Computed values

Calculations on RbBr₃ (Pnma) with G0W0 with spin-orbit coupling yield a computed E_gap of 4.45 eV.
With r2SCAN+rVV10, from the Fermi surface, we obtain for Cs₂Pd₃Si₃ (C2) an average plasma frequency of 1.17 eV.
Calculations on GaAlSe₃ (Cc) with r2SCAN+rVV10 yield a me* of 0.32 m_e.
Calculations on Rb₂KAu₃Sb₂ (R3̄m) with HSE06 hybrid DFT yield a computed Eg^dir of 1.71 eV.
With r2SCAN meta-GGA, we obtain for CaBeSi (P-6m2) an enthalpy of formation of -0.37 eV per atom.
Calculations on CuAu₃S₂ (R3̄m) with r2SCAN+rVV10, averaged at 300 K yield a mean hole effective mass mh* of 1.66 m_e.
With vdW-DF3-opt2, we obtain for TaSeS (P3m1) a magnetization M of 0.00 μ_B/atom.
Calculations on NaP5 (P21/m) with DD-r2SCANH yield a DD-r2SCANH minimum direct gap minus fundamental gap of 0.13 eV.
Calculations on KAgF₄ (I4/mcm) with G0W0 with spin-orbit coupling yield a computed E_gap of 5.73 eV.
With HSE06 hybrid DFT, we obtain for ThHfN₂F₂ (P2₁) a mean atomic volume of 15.6 A^3/atom.
Calculations on CuS (R3̄m) with r2SCAN+rVV10 yield an enthalpy of formation of -0.27 eV per atom. As measured, CuS (P63/mmc) has a formation enthalpy of -53.1 kJ/mol (298 K).
With r2SCAN meta-GGA, we obtain for Na4SnO3 (Cc) a computed Eg^dir of 2.28 eV.
Calculations on SrAu2GeS4 (P-421c) with r2SCAN+rVV10 yield an enthalpy of formation of -0.81 eV per atom.
Calculations on CaAuCl₃ (P2/m) with HSE06 hybrid DFT yield a computed Eg^dir of 5.27 eV and a computed band gap including spin-orbit coupling of 4.56 eV.
With r2SCAN meta-GGA, we obtain for NaBiTi2O6 (P4mm) an enthalpy of formation of -2.59 eV per atom.
Calculations on Si₅O(PO₄)₆ (R3̄) with r2SCAN meta-GGA yield an enthalpy of formation of -2.60 eV per atom.